Q: What does DFT (r2SCAN) give for a neutral vacant nitrogen site (Va_N) in antiperovskite Ca3BiN?
A: The change in total cell magnetization due to one vacancy is 0.00 Bohr magnetons.

Task: estimate the r2SCAN+rVV10, against HSE06's band edges result for silver replacing germanium (Ag_Ge) in beta-GeS2 (P21/c, no. 14).
Answer: donor ionization energy 1.71 eV, acceptor ionisation energy (EA − EV) 1.76 eV and trap depth of the deepest defect level, relative to the nearest band edge 1.71 eV

Q: What does r2SCAN+rVV10 give for SrPb3S4 (R-3m, no. 166)?
A: The bulk elastic modulus is 59 GPa.

Q: What does hybrid DFT (HSE06) give for Zn4Ta2O9 (P-3c1)?
A: The theoretical lowest direct bandgap is 4.90 eV, the theoretical fundamental gap including spin–orbit effects is 4.80 eV, the crystal density is 7.73 g/cm³ and the energy relative to competing phases is 49 meV/atom.

Q: What does DFT (r2SCAN) give for Zr4AsTe5 (R-3m, no. 166)?
A: The magnetization M is 0.00 Bohr magnetons per atom.

Q: What does DFT (r2SCAN) give for HfTaSi (I4/mmm, no. 139)?
A: The shear elastic modulus is 74 GPa and the modulus of elasticity in tension is 195 GPa.

Q: What does r2SCAN+rVV10 give for Y4SiS3 (I4/mmm, no. 139)?
A: The mean atomic volume is 22.0 A^3/atom.

Q: What does DFT (r2SCAN) give for Sc3Pt2 (P-3m1, no. 164)?
A: The crystal density is 8.59 g/cm³, the energy relative to competing phases is 0 meV/atom, the cohesive energy per atom is 5.85 eV atom⁻¹ and the density of states at the Fermi level is 0.50 per eV per atom.

Q: What does DFT (r2SCAN) give for ErZr2Fe9 (R-3m) (remark: 4f moments left out)?
A: The largest local moment is 2.66 Bohr magnetons, the saturation magnetization is 1.22 T, the absolute value of the spin polarization at EF is 33 % and the energy of the lowest non-ferromagnetic order relative to the ferromagnetic state is 116 meV per magnetic atom.

Task: estimate the QSGW result for Cu2SnSeS2 (Cmc21, no. 36).
Answer: theoretical E_gap 1.00 eV

Q: What does hybrid DFT (HSE06) give for TiMoN2 (P-6m2, no. 187) (spin-restricted)?
A: The theoretical E_gap is 0.00 eV.

Q: What does r2SCAN+rVV10 give for Y2CoC (Immm, no. 71)?
A: The E_f is -0.29 eV atom⁻¹.

Q: What does r2SCAN+rVV10 give for SrSiF6 (R-3m, no. 166)?
A: The mean atomic volume is 11.4 A^3/atom.

Q: What does r2SCAN+rVV10 give for Cu2ZnIn2S5 (I-42d, no. 122)?
A: The mean atomic volume is 20.6 A^3/atom.

Q: What does r2SCAN+rVV10 give for K2AgVS4 (Fddd, no. 70)?
A: The E_f is -1.11 eV atom⁻¹.

Q: What does r2SCAN+rVV10 give for K4SrI6 (R-3c, no. 167)?
A: The E_f is -1.74 eV atom⁻¹.

Task: estimate the DFT (r2SCAN) result for Ag2GeTeO6 (R3, no. 146).
Answer: mean atomic volume 12.9 A^3/atom

Q: What does DFT (r2SCAN) give for Na3Li (Immm, no. 71)?
A: The E_f is 0.03 eV atom⁻¹.

Q: What does G₀W₀@r2SCAN (with r2SCAN's spin-orbit coupling added) give for ZnIn2GeP4 (I-42m)?
A: The theoretical smallest direct gap from G0W0 with spin-orbit coupling is 1.69 eV and the theoretical G₀W₀+SOC gap difference Eg(direct) − Eg(fundamental) is 0.00 eV.

Task: estimate the r2SCANh result for YBi16Sc15O48 (R3, no. 146).
Answer: theoretical E_gap 4.24 eV

Q: What does DFT (r2SCAN) give for Zr5ZnSb3 (P63/mcm, no. 193)?
A: The mean atomic volume is 21.0 A^3/atom.

Task: estimate the HSE06, as a correction to r2SCAN+U+rVV10 result for the NiTeO4(11-1) surface (P21/c, no. 14).
Answer: IP_HSE06 8.81 eV and electron affinity χ of the lowest-energy surface calculated with HSE06 6.12 eV

Q: What does DFT (LDA) give for L21 ScNi2Al (compare: mixture)?
A: The LDA-calculated energy gap is 0.00 eV.

Task: estimate the r2SCAN+rVV10 result for the (30-31) surface of BaNbS3 (P63/mmc).
Answer: surface formation energy 0.57 J/m2

Task: estimate the DFT (r2SCAN) result for the ZnMnGeO4(201) surface (Pnma, no. 62).
Answer: surface formation energy 0.87 J/m2

Task: estimate the DFT (r2SCAN) result for the TmAlSi(130) surface (Cmcm, no. 63).
Answer: surface formation energy 1.14 J/m2

Q: What does rev-vdW-DF2 give for the YIn2Se4(0001) surface (R-3m, no. 166)?
A: The work function φ is 4.39 eV.

Task: estimate the r2SCAN+rVV10 result for KAg2SbS4 (P3221, no. 154).
Answer: magnetization M 0.00 Bohr magnetons per atom

Task: estimate the DFT (r2SCAN) result for Sc3Ti4N8 (C2/m).
Answer: crystal density 4.52 g/cm³, energy relative to competing phases 91 meV/atom, cohesive energy per atom 6.45 eV atom⁻¹ and density of states at the Fermi level 0.12 per eV per atom

Q: What does evGW0 give for Sc2TeS2 (Immm, no. 71)?
A: The theoretical E_gap is 2.23 eV.

Q: What does RPBE give for the (10-10) surface of Ni3Pt2Sn4 (P3m1)?
A: The *OH adsorption energy ΔE from RPBE is 0.01 eV, the E_ads(Cl) from RPBE is -1.04 eV and the ΔE(*Cl) − ΔE(*OH) (GGA-RPBE) is -1.043 eV.

Q: What does band alignment in G0W0 (on r2SCAN's bands) give for the (010) surface of SbS2 (C2/m) (atoms: as cut)?
A: The G0W0 ionization potential is 5.96 eV and the depth of the G0W0 quasiparticle conduction band edge below the vacuum level is 4.32 eV.